First-principles data

CuPt-type Ga2AsSb (11-20), slab thickness = 8.3 Å / DFT-PBE / ionization energy: 4.64 eV
rhombohedral AlCu in R-3m, no. 166, neutral missing Al atom, periodic cell with 32 atoms / PBE+D3(BJ) / density of states within about 0.4 eV of the Fermi level: 0.353 states/eV per atom
tetragonal Ti2Cd (110) in I4/mmm, no. 139, slab thickness = 8.1 Å / DFT-PBE / surface energy: 1.59 J/m²
monoclinic GaAl5N6 in Cm, no. 8, neutral missing N atom (site 6 of 6), periodic cell with 36 atoms / TPSS / net spin moment of the cell: 1 μB / largest spin moment on one atom: 0.180 μB
beta-tin(IV) nitride, C on the N site (site 1 of 2), dopant: C, 12.5% / DFT-PBEsol / theoretical gap between filled and empty levels: 0.000 eV
orthorhombic TaNbO5 (100) in Pmn21, no. 31, slab thickness = 9.6 Å / DFT-PBEsol / ionization energy: 6.04 eV
rocksalt titanium monocarbide (001) in Fm-3m, no. 225, slab thickness = 8.6 Å / DFT-r2SCAN / surface energy: 1.82 J/m²; vs observed: TiC (Fm-3m): mean surface energy = 1.19 J/m² (polycrystal)
trigonal zirconium(IV) telluride in P-3m1, no. 164, atomically thin sheet, 4-layer / PBE+D3(BJ) / cleavage energy: 0.62 J/m²